Calculated properties

| crystal | system | theory | remark | segregation energy ΔE_seg from a bulk Mo substitutional site (negative if bound) [eV] |
|---|---|---|---|---|
| Zr at a Σ3(110) twist GB in bcc Mo | replacing the least crowded molybdenum atom, one solute atom for every 0.84 nm² | r2SCAN meta-GGA | this method missed its lab check | 0.03 |